Calculated properties

compound	symmetry	case	method	remark	result
Si-terminated NbSi₂(10-12) with one Nb atom 4.1 Å below the surface replaced by Zr	-	-	BEEF-vdW on rescaled rev-vdW-DF2 geometries	the same calculation in rev-vdW-DF2 missed its lab check on pure metals	Zr_Nb defect formation energy with chemical potentials from solid Zr and solid Nb 0.24 eV
*Mo(NH₃)I₂ → *Mo(NH₂)(HI)I on β-Mo₂N(001) (Mo/N termination)	-	-	r2SCAN+rVV10//rev-vdW-DF2	the same calculation in rev-vdW-DF2 missed its lab check; the barrier may be far too high, as the path may not begin at the reactant's lowest pose; only an estimate, as no saddle converged	energy barrier for the surface reaction from the adsorbed initial state 2.71 eV
amorphous InGaZnO4 of low density (5.24 g/cm³)	-	O atom (neighbours Ga at 1.82 Å (which has 4 O), Zn at 1.99 Å (5 O), In at 2.05 Å (6 O)), defect-free, quenched sample 5, 1 eV broadening, energy scale calibrated to ZnO's measured peak	LAK with a full core hole on r2SCAN geometries	such values missed their lab check; a learned potential made the glass	photon energy at which the O K-edge absorption cross section first reaches 0.25 Mb 531.92 eV; absorption-weighted mean photon energy ⟨E⟩ at the O K edge from 528 to 548 eV 538.90 eV; O K-edge XANES peak energy (peak 1 of 5) 533.5 eV; O K-edge XAS peak position (peak 2 of 5) 537.1 eV; E_peak (O K-edge absorption, peak 3 of 5) 539.0 eV; energy position of peak 4 of 5 in the O K-edge X-ray absorption near-edge structure 542.8 eV
polar orthorhombic (Pca21) Hf0.5Zr0.5O2 with C on 1.56% of the anion sites and compensating vacancies on 1.56% of the O sites	-	stress-free, one quasi-random Hf16Zr16CO62 cell, single domain, axis 1 the long one and 3 along the polarization as counted from fluorite	r2SCAN+rVV10	not checked against measurements	elastic tensor component C44 85 GPa; elastic tensor component C55 83 GPa; elastic tensor component C66 116 GPa
amorphous In-Ga-O with In:Ga = 1:5	-	O atom (bonded to 1 In and 2 Ga; 2.98 Å from the defect) at interstitial H (charge -1; as a hydroxyl; nearest metals Ga at 2.2 Å, Ga at 2.3 Å, In at 2.7 Å, Ga at 3.3 Å and Ga at 3.6 Å)	LAK on r2SCAN geometries	such values missed their lab check; a learned potential made the glass; the structure isn't a minimum in HSE06; it may ionize in a larger cell; metals trap two of the electrons, and in HSE06 such forms are almost never as stable as charge +1	¹⁷O C_Q 4.77 MHz
SiFI₃* dissociation into SiI₃* and F* on the Si-terminated C49-TiSi₂(021) surface (a < c < b)	-	-	harmonic transition-state theory on rev-vdW-DF2	this method missed its lab check on barriers; the surface itself rearranges; an adsorbate has partly split; the path may rise further; only an estimate, as no saddle converged	base-10 logarithm of the per-site reverse rate constant in s⁻¹ at 300 °C and unit coverages 3.0
Si₃H₈* + I* → SiH₃SiH₂SiH₂* + HI* step on Sc/Si-terminated ScSi(010) in the c < a < b axis setting	-	-	harmonic transition-state theory on optB88-vdW//rev-vdW-DF2	the same calculation in rev-vdW-DF2 missed its lab check on barriers; the path's real top is probably higher; only an estimate, as no saddle converged	log10(k_f/s⁻¹) at 200 °C, per site at unit coverages -13.0; log10(k_f/s⁻¹) at 300 °C, per site at unit coverages -8.3; log10(k_f/s⁻¹) at 400 °C, per site at unit coverages -5.0
initially bare rutile GeO2(110), after replacing 1.9 O per nm² by S	-	1.07 nm² cell	r2SCAN+rVV10	from a provisional projection; sensitive to the slab's thickness	bond-averaged S-Ge ICOHP for added S atoms with Ge coordination number 2 -6.43 eV; mean sulfur–germanium bond order (ICOBI) for added sulfur bound to 2 Ge 0.85
bare Ir(111)	-	band of the Ir-C stretch of CH2 bonded to C and Ir (one mode per cell) at the reacting site before the step ZnEt* → Zn* + Et* (earlier: ZnEt2 dissociates at its bond to Et), 1.0 nm² cell	rev-vdW-DF2	such values missed their lab check in r2SCAN+rVV10	harmonic vibrational frequency 465 cm⁻¹
hydroxylated (-111) facet of m-HfO₂ bearing 2.3 terminal and 2.3 bridging OH groups plus 2.3 adsorbed H₂O per nm²	-	C atom (bonded to O and 2 C, and to O of the surface) of intact adsorbed hexafluoroacetylacetone (enol), surface coverage 0.76 nm⁻²	PBEsol ΔSCF on r2SCAN+rVV10 geometries	its lab check passed, but had no case like this; at best metastable, as a reacted form is lower; a bond of the surface opens	BE(C 1s) relative to E_vac of the surface prior to adsorption (single-line experimental calibration) 293.33 eV
bare Co(0001)	-	surface Co atom (bonded to 9 Co, and to Cl and Ta of the adsorbate; 0.1 Å above the adsorbate-free surface's top heavy atom) beside the adsorbed product of the step TaCl5 → TaCl4* + Cl*, coverage 1.19 per nm²	r2SCAN on r2SCAN+rVV10 geometries	the product may have lower forms	net Bader charge of the cobalt atom in the ground state 0.11 e; q_Bader(Co) with the core hole (hole charge included) -0.01 e; local spin moment m_s(Co) in the ground state 1.86 μ_B; Co atomic spin moment (core-hole state) 0.52 μ_B
(0001)-oriented wurtzite-phase ZnO, surface-hydroxylated to 5.6 bridging OH groups/nm²	-	surface O atom (bonded to 2 H and Zn; donating an H bond to Cl, donating 2 H bonds to O; 0.6 Å above the adsorbate-free surface's top heavy atom) beside reacted Cl2 (split into Cl (on Zn) and Cl (on O and Zn)), surface coverage 0.92 nm⁻²	r2SCAN ΔSCF on r2SCAN+rVV10 geometries	its lab check passed, but had no case like this; the slab has an unscreened polarization field; the slab's own field lowers the top's lines by roughly 0.2 eV against the substrate's; other products may be lower	BE(O 1s) relative to E_vac of the surface prior to adsorption (single-line experimental calibration) 535.77 eV; O 1s core-level shift with respect to the substrate line 2.49 eV; initial-state contribution to the O 1s core-level shift relative to the substrate peak 0.76 eV
CF₂ adsorbed on GaN(10-10) with one OH on each top Ga and one H on each top N	-	coverage 1.01 per nm², reacted: CHOF2 (with OH from the surface, on Ga)	ωB97M-V//r2SCAN+rVV10	not checked against measurements; other products may be lower	reactive adsorption energy E_ads vs. gas-phase adsorbate (more negative = stronger binding) -2.00 eV
the reactant complex of the gas-phase protolysis MoO2(acac)2 + HN(CH3)2 → MoO2(N(CH3)2)(acac) + Hacac	-	singlet; Hacac: acetylacetone (enol), acac: acetylacetonate	r2SCAN-D4//ωB97X-D3(BJ)	not checked against measurements	ΔH(298 K) relative to separated reactants -26.8 kJ mol⁻¹
β-Ga2O3	C2/m	W on Ga's site, octahedral Ga site, charge +2, 1 unpaired electron, no free-carrier scattering, 1e20 defects/cm³, averaged over directions	HSE06 (partly with r2SCAN force constants) + T-matrix and Boltzmann transport	the same calculation in r2SCAN missed its lab check on dopants that give free carriers; the defect's scattering is probably a little low; leaves out scattering by the defect's spin or reorientation	lattice thermal conductivity (LTC) at T = 200 K 19.3 W/(m·K); lattice thermal conductivity (LTC) at T = 400 K 9.83 W/(m·K); lattice thermal conductivity (LTC) at T = 600 K 6.75 W/(m·K)
H₂O₂-induced oxidation in water of the Si–Ge linkage in a Si(OH)F₂–GeH₃ cluster representing SiGe	-	explicit solvation by 3 extra waters, 1 molar etchant, oxidation in more than one elementary step	ωB97M-V/SMD//B3LYP-D4	this method missed its lab check; ωB97M-V's barriers for Ge and SiGe are far above those from measured etch rates	ΔE‡_elec(gas) contribution to ΔG‡ (25 °C) -6.6 kJ mol⁻¹; contribution of implicit solvation to the free energy of activation at 25 °C 15.9 kJ mol⁻¹; ZPE contribution to ΔG‡ at 25 °C 3.6 kJ mol⁻¹; thermal enthalpy contribution to ΔG‡ at 25 °C -3.3 kJ mol⁻¹; −TΔS‡ at 25 °C 60.0 kJ mol⁻¹